DFT results

the P63mc phase of GaN incorporating 1.2×10²¹ Ge atoms per cm³ in place of 2.78% of its N atoms (periodic array of neutral dopants, at the undoped r2SCAN lattice, no spin-orbit coupling) was studied in HSE06 on r2SCAN geometries (remark: not checked against measurements), where its computed mean energy of the lowest minority-spin Ge p level in the gap (above the valence band edge) equals 1.14 eV, its computed bottom of the lowest minority-spin Ge p level in the gap (above the valence band edge) equals 0.98 eV, its computed top of the lowest minority-spin Ge p level in the gap (above the valence band edge) equals 1.25 eV, its filling of the lowest minority-spin Ge p level in the gap equals 100 % and its share on Ge of the lowest minority-spin Ge p level in the gap equals 32 %.